Calculations on Bi₃Ba (C2/m) with DFT (r2SCAN) yield a density of 8.284 g/cm³, a mean distance to the nearest neighbour of 3.176 Å, a lattice constant a of 11.24 Å, a lattice constant b of 8.744 Å, a lattice constant c of 6.749 Å and a β of the conventional cell of 112.5 °. Calculations on the (100) surface of InAl4As3Sb2 (C2) (9.4 Å film) with HSEsol yield a computed smallest direct gap of 1.306 eV.